{"compound": "amorphous ternary oxide containing indium and gallium in a mole ratio of 1 to 5", "system": "O atom (bonded to 4 Ga; 3.76 Å from the defect) at an O vacancy (charge 0; the missing O was bonded to 3 Ga; nearest metals Ga at 1.4 Å, Ga at 1.7 Å, Ga at 2.8 Å, Ga at 3.1 Å and Ga at 3.3 Å)", "method": "LAK on r²SCAN geometries", "remark": "such values missed their lab check; a learned potential made the glass; includes a lasting rearrangement of the glass", "oxygen-17 quadrupolar coupling C_Q [MHz]": -2.05}
{"compound": "InGaZnO4 quenched into the amorphous state at 270 K ps⁻¹", "system": "O atom (bonded to 1 In, 1 Ga and 2 Zn; 3.06 Å from the defect) at an O vacancy with one H 4.0 Å away (charge +1; as H on metal; the missing O was bonded to 1 In and 2 Zn; the metals nearest to the vacant site are Zn at 1.8 Å, In at 2.2 Å, Zn at 2.3 Å, In at 2.8 Å and Ga at 3.1 Å)", "method": "r²SCAN", "remark": "such values missed their lab check; a learned potential made the glass; includes a lasting rearrangement of the glass", "oxygen-17 quadrupolar coupling C_Q [MHz]": 2.12, "asymmetry parameter η of the electric field gradient tensor": 0.69}
{"compound": "amorphous In-Ga-Zn-O (In:Ga:Zn = 3:1:1)", "system": "O atom (bonded to 2 In and 1 Ga at 1.81 to 2.18 Å), melt-quench model no. 6, without defects", "method": "r²SCAN with semicore states", "remark": "such values missed their lab check; a learned potential made the glass", "oxygen-17 quadrupolar coupling C_Q [MHz]": 4.82}
{"compound": "amorphous ternary oxide containing indium and zinc in a mole ratio of 1 to 2", "system": "O atom (of a hydroxyl; neighbours Zn at 2.01 Å (which has 4 O), Zn at 2.11 Å (4 O), In at 2.21 Å (6 O); H at 0.975 Å; 0.98 Å from the defect) at interstitial H (charge -1; as a hydroxyl; nearest metals In at 2.4 Å, Zn at 2.5 Å, Zn at 2.5 Å, In at 2.6 Å and Zn at 3.4 Å)", "method": "LAK on r²SCAN geometries", "remark": "such values missed their lab check; a learned potential made the glass; it may ionize in a larger cell; metals trap two of the electrons, and in HSE06 such forms are almost never as stable as charge +1", "oxygen-17 quadrupolar coupling C_Q [MHz]": -6.04, "asymmetry parameter η of the electric field gradient tensor": 0.19}
{"compound": "amorphous In-Ga-Zn-O (In:Ga:Zn = 3:1:2)", "system": "O atom (bonded to 1 In, 1 Ga and 2 Zn; 3.51 Å from the defect) at interstitial H (charge -1; as a hydroxyl; nearest metals Ga at 2.4 Å, Ga at 2.5 Å, In at 2.6 Å, In at 2.7 Å and Zn at 3.2 Å)", "method": "LAK on r²SCAN geometries", "remark": "such values missed their lab check; a learned potential made the glass; it may ionize in a larger cell; metals trap two of the electrons, and in HSE06 such forms are almost never as stable as charge +1", "oxygen-17 quadrupolar coupling C_Q [MHz]": 1.63}
{"compound": "amorphous In-Ga-Zn-O (In:Ga:Zn = 3:2:1)", "system": "O atom (bonded to 2 In and 1 Zn; 3.62 Å from the defect) at interstitial H (charge -1; as H on metal; nearest metals In at 1.8 Å, In at 2.2 Å, Ga at 3.0 Å, Zn at 3.6 Å and In at 3.7 Å)", "method": "LAK on r²SCAN geometries", "remark": "such values missed their lab check; a learned potential made the glass; usually not the lowest form at this charge; includes a lasting rearrangement of the glass", "oxygen-17 quadrupolar coupling C_Q [MHz]": 3.50}
{"compound": "amorphous ternary oxide containing indium and gallium in a mole ratio of 2 to 1", "system": "O atom (bonded to 3 In and 1 Ga; 2.67 Å from the defect) at interstitial H (charge -1; as H on metal; nearest metals In at 2.0 Å, In at 2.0 Å, Ga at 3.0 Å, Ga at 3.2 Å and In at 3.5 Å)", "method": "LAK on r²SCAN geometries", "remark": "such values missed their lab check; a learned potential made the glass; usually not the lowest form at this charge; includes a lasting rearrangement of the glass", "oxygen-17 quadrupolar coupling C_Q [MHz]": 3.96}
{"compound": "amorphous form of In2O3", "system": "O atom (bonded to 4 In at 2.08 to 2.28 Å) (the lower in coupling of 2 such), melt-quench model no. 7, without defects", "method": "LAK on r²SCAN geometries", "remark": "such values missed their lab check; a learned potential made the glass; the sign means little, as η is near 1", "oxygen-17 quadrupolar coupling C_Q [MHz]": -1.96}
{"compound": "amorphous form of Ga2O3", "system": "O atom (bonded to 2 Ga; to 3 Ga without the defect; 3.18 Å from the defect) at interstitial H (charge -1; as a hydroxyl; nearest metals Ga at 2.5 Å, Ga at 2.5 Å, Ga at 2.7 Å, Ga at 2.9 Å and Ga at 3.1 Å)", "method": "HSE06 on r²SCAN geometries", "remark": "such values missed their lab check; a learned potential made the glass; metals trap two of the electrons", "oxygen-17 quadrupolar coupling C_Q [MHz]": 5.50}
{"compound": "amorphous ternary oxide containing indium and gallium in a mole ratio of 1 to 2", "system": "O atom (bonded to 3 Ga at 1.83 to 1.94 Å), melt-quench model no. 6, without defects", "method": "r²SCAN with semicore states", "remark": "such values missed their lab check; a learned potential made the glass", "oxygen-17 quadrupolar coupling C_Q [MHz]": 6.43}
{"compound": "amorphous In-Ga-Zn-O (In:Ga:Zn = 2:3:1)", "system": "O atom (bonded to 1 In, 1 Ga and 1 Zn; 3.41 Å from the defect) at an O vacancy holding two H (charge +2; as one H on metal and a hydroxyl; the missing O was bonded to 1 In and 2 Ga; nearest metals Ga at 1.9 Å, In at 2.1 Å, Ga at 2.5 Å, In at 3.1 Å and Ga at 3.5 Å)", "method": "LAK on r²SCAN geometries", "remark": "such values missed their lab check; a learned potential made the glass", "oxygen-17 quadrupolar coupling C_Q [MHz]": -5.18}
{"compound": "amorphous In-Ga oxide (In:Ga = 3:1)", "system": "O atom (bonded to 3 In and 1 Ga; 3.71 Å from the defect) at interstitial H (charge +1; as a hydroxyl; nearest metals In at 2.6 Å, Ga at 2.6 Å, Ga at 2.7 Å, In at 2.9 Å and In at 2.9 Å)", "method": "LAK on r²SCAN geometries", "remark": "such values missed their lab check; a learned potential made the glass", "oxygen-17 quadrupolar coupling C_Q [MHz]": -2.64}
{"compound": "amorphous ternary oxide containing indium and gallium in a mole ratio of 1 to 1", "system": "O atom (bonded to 3 In and 1 Ga; to 2 In and 1 Ga without the defect; 3.66 Å from the defect) at an O vacancy holding one H (charge -1; as H on metal; the missing O was bonded to 1 In and 2 Ga; nearest metals Ga at 2.0 Å, Ga at 2.2 Å, In at 2.3 Å, In at 2.8 Å and In at 3.5 Å)", "method": "r²SCAN", "remark": "such values missed their lab check; a learned potential made the glass; metals trap two of the electrons, and in HSE06 such forms are almost never as stable as charge +1; includes a lasting rearrangement of the glass", "oxygen-17 quadrupolar coupling C_Q [MHz]": 1.47, "asymmetry parameter η of the electric field gradient tensor": 0.34}
{"compound": "amorphous ternary oxide containing indium and zinc in a mole ratio of 2 to 1", "system": "O atom (bonded to 3 In and 1 Zn; 3.23 Å from the defect) at an O vacancy (charge +2; the missing O was bonded to 3 In; nearest metals In at 1.9 Å, In at 2.2 Å, In at 2.5 Å, In at 3.0 Å and In at 3.2 Å)", "method": "LAK on r²SCAN geometries", "remark": "such values missed their lab check; a learned potential made the glass", "oxygen-17 quadrupolar coupling C_Q [MHz]": -3.53}
{"compound": "amorphous In-Ga-Zn-O (In:Ga:Zn = 1:4:1)", "system": "O atom (bonded to 2 In and 2 Ga; to 1 In and 2 Ga without the defect; 3.20 Å from the defect) at interstitial H (charge +1; as a hydroxyl; nearest metals Zn at 2.4 Å, In at 2.7 Å, In at 2.8 Å, Zn at 2.9 Å and Ga at 3.2 Å)", "method": "LAK on r²SCAN geometries", "remark": "such values missed their lab check; a learned potential made the glass", "oxygen-17 quadrupolar coupling C_Q [MHz]": 2.34}
{"compound": "amorphous ternary oxide containing indium and zinc in a mole ratio of 5 to 1", "system": "O atom (bonded to 3 In and 1 Zn; 2.75 Å from the defect) at an O vacancy (charge +2; the missing O was bonded to 2 In and 1 Zn; nearest metals Zn at 2.3 Å, In at 2.3 Å, In at 2.5 Å, Zn at 3.0 Å and Zn at 3.1 Å)", "method": "LAK on r²SCAN geometries", "remark": "such values missed their lab check; a learned potential made the glass", "oxygen-17 quadrupolar coupling C_Q [MHz]": 2.38}
{"compound": "amorphous ternary oxide containing gallium and zinc in a mole ratio of 2 to 1", "system": "O atom (bonded to 3 Ga; 3.81 Å from the defect) at an O vacancy holding two H (charge +2; as one H on metal and a hydroxyl; the missing O was bonded to 2 Ga and 1 Zn; nearest metals Ga at 1.7 Å, Zn at 2.0 Å, Ga at 2.5 Å, Zn at 2.9 Å and Ga at 3.1 Å)", "method": "HSE06 on r²SCAN geometries", "remark": "such values missed their lab check; a learned potential made the glass; includes a lasting rearrangement of the glass", "oxygen-17 quadrupolar coupling C_Q [MHz]": 6.51}
{"compound": "amorphous ternary oxide containing gallium and zinc in a mole ratio of 1 to 2", "system": "O atom (neighbours Zn at 1.94 Å (which has 4 O), Ga at 1.95 Å (4 O), Zn at 1.99 Å (4 O), Zn at 2.06 Å (5 O); 3.65 Å from the defect) at interstitial H (charge -1; as H on metal; nearest metals Zn at 1.7 Å, Ga at 1.7 Å, Ga at 2.7 Å, Zn at 2.8 Å and Zn at 3.1 Å)", "method": "HSE06 on r²SCAN geometries", "remark": "such values missed their lab check; a learned potential made the glass; usually not the lowest form at this charge", "oxygen-17 quadrupolar coupling C_Q [MHz]": 2.33, "asymmetry parameter η of the electric field gradient tensor": 0.52}
{"compound": "amorphous In-Ga-Zn oxide (In:Ga:Zn = 1:2:1)", "system": "O atom (bonded to 2 In and 2 Ga; to 2 In and 1 Ga without the defect; 2.80 Å from the defect) at an O vacancy holding two H (charge 0; as two H on metals; the missing O was bonded to 2 Ga and 1 Zn; nearest metals Ga at 1.7 Å, Zn at 2.6 Å, Ga at 2.6 Å, Ga at 3.1 Å and Ga at 3.1 Å)", "method": "HSE06 on r²SCAN geometries", "remark": "such values missed their lab check; a learned potential made the glass; includes a lasting rearrangement of the glass", "oxygen-17 quadrupolar coupling C_Q [MHz]": 2.76}
{"compound": "amorphous In-Ga-Zn oxide (In:Ga:Zn = 2:1:3)", "system": "O atom (bonded to 1 In, 1 Ga and 2 Zn at 1.94 to 2.17 Å), defect-free, quenched sample 4", "method": "LAK on r²SCAN geometries", "remark": "such values missed their lab check; a learned potential made the glass; the sign means little, as η is near 1", "oxygen-17 quadrupolar coupling C_Q [MHz]": -1.18}
{"compound": "amorphous ternary oxide containing gallium and zinc in a mole ratio of 1 to 1", "system": "O atom (bonded to 1 Ga and 3 Zn; 2.58 Å from the defect) at interstitial H (charge -1; as a hydroxyl; nearest metals Zn at 2.4 Å, Zn at 2.5 Å, Ga at 2.6 Å, Ga at 2.8 Å and Zn at 3.0 Å)", "method": "r²SCAN", "remark": "such values missed their lab check; a learned potential made the glass; metals trap two of the electrons; includes a lasting rearrangement of the glass; the sign means little, as η is near 1", "oxygen-17 quadrupolar coupling C_Q [MHz]": -3.56, "asymmetry parameter η of the electric field gradient tensor": 0.95}
{"compound": "amorphous ternary oxide containing gallium and zinc in a mole ratio of 5 to 1", "system": "O atom (neighbours Ga at 1.90 Å (which has 4 O), Ga at 1.94 Å (4 O), Zn at 2.00 Å (4 O), Zn at 2.22 Å (4 O); 2.38 Å from the defect) at an O vacancy with one H 2.4 Å away (charge -1; as H on metal; the missing O was bonded to 3 Ga; the metals nearest to the vacant site are Ga at 1.5 Å, Ga at 1.7 Å, Ga at 2.1 Å, Ga at 3.1 Å and Zn at 3.4 Å)", "method": "r²SCAN", "remark": "such values missed their lab check; a learned potential made the glass; metals trap two of the electrons", "oxygen-17 quadrupolar coupling C_Q [MHz]": 3.69, "asymmetry parameter η of the electric field gradient tensor": 0.54}
{"compound": "amorphous ternary oxide containing indium and zinc in a mole ratio of 1 to 3", "system": "O atom (bonded to 4 Zn; 2.95 Å from the defect) at an O vacancy holding two H (charge +2; as one H on metal and a hydroxyl; the missing O was bonded to 4 Zn; nearest metals Zn at 1.9 Å, Zn at 1.9 Å, Zn at 2.1 Å, Zn at 3.2 Å and Zn at 3.4 Å)", "method": "r²SCAN", "remark": "such values missed their lab check; a learned potential made the glass", "oxygen-17 quadrupolar coupling C_Q [MHz]": 1.94, "asymmetry parameter η of the electric field gradient tensor": 0.67}
{"compound": "amorphous In-Ga-Zn-O (In:Ga:Zn = 5:1:3)", "system": "O atom (bonded to 4 In; 3.77 Å from the defect) at an O vacancy with one H 2.4 Å away (charge -1; as H on metal; the missing O was bonded to 2 In, 1 Ga and 1 Zn; the metals nearest to the vacant site are In at 1.5 Å, In at 1.8 Å, Zn at 2.6 Å, Ga at 2.9 Å and Zn at 3.7 Å)", "method": "r²SCAN", "remark": "such values missed their lab check; a learned potential made the glass; it may ionize in a larger cell; metals trap two of the electrons, and in HSE06 such forms are almost never as stable as charge +1; the sign means little, as η is near 1", "oxygen-17 quadrupolar coupling C_Q [MHz]": -2.31, "asymmetry parameter η of the electric field gradient tensor": 0.92}